First-principles data

r2SCAN gives Pt2CoZr6 in Amm2 a D(EF) of 0.87 per eV per atom.
r2SCAN gives AgCo2La5 in I4/mcm a D(EF) of 0.69 per eV per atom.
r2SCAN predicts that V7Ti6 in R-3m has a D(EF) of 1.69 per eV per atom.
r2SCAN predicts that ZrTi2Pd4As4 in Pm has a D(EF) of 0.17 per eV per atom.
r2SCAN gives ZnPd2Sc3 in P4/mmm a D(EF) of 0.58 per eV per atom.
r2SCAN predicts that Mg5PdSn in P4/mmm has a D(EF) of 0.30 per eV per atom.
r²SCAN+rVV10 predicts that Bi5Ti3K in P6/mmm has a D(EF) of 0.50 per eV per atom.
r2SCAN gives Os3URb2O12 in C2 a D(EF) of 0.33 per eV per atom.
r2SCAN gives Al2Ir2FeTi2Mg in P-4m2 a D(EF) of 0.48 per eV per atom.
r2SCAN predicts that W6NbZr in P4/mmm has a D(EF) of 0.49 per eV per atom.
r2SCAN predicts that SrAg2Ga2 in P4/nmm has a D(EF) of 0.46 per eV per atom.
r²SCAN+U+rVV10 predicts that Cs2CrCl4 (cesium tetrachlorochromate(II)) in I4/mmm has a D(EF) of 0.098 per eV per atom.
r2SCAN predicts that SnAg3Ca4 in R-3m has a D(EF) of 0.44 per eV per atom.
r2SCAN gives Cu4ScY in Immm a D(EF) of 0.57 per eV per atom.
r2SCAN predicts that AuAg3Ca4 in P4/mmm has a D(EF) of 0.77 per eV per atom.
r2SCAN predicts that PaAs2 in P4/nmm has a D(EF) of 0.61 per eV per atom.
r2SCAN predicts that Ru4Ir5 in I4/mmm has a D(EF) of 0.87 per eV per atom.
r2SCAN gives Ga3Au3Ca in P21/m a D(EF) of 0.36 per eV per atom.
r2SCAN gives Sc8C3OSe3 in R-3m a D(EF) of 0.38 per eV per atom.
r2SCAN gives CuNbTi in P21/m a D(EF) of 0.74 per eV per atom.
r2SCAN predicts that AuAs2Te in P2/m has a D(EF) of 0.40 per eV per atom.
r2SCAN predicts that Sn3V4Nb2C3 in C2/c has a D(EF) of 0.52 per eV per atom.
r2SCAN gives PdNiCo2 in P4/nmm a D(EF) of 0.77 per eV per atom.
r2SCAN predicts that PtRhSc2 in P4/mmm has a D(EF) of 0.47 per eV per atom.